Calculated properties

Crystal	Symmetry	Method	Wire-grid extinction ratio at 248 nm [dB]	Wire-grid transmittance at 248 nm [%]
ferric antimonate (FeSbO4)	#65	Meep, on r2SCAN+U with the gap of HSE06	19.3	54
MgRu2O6	P42/mnm	Meep, on r2SCAN with the gap of HSE06	14.5	43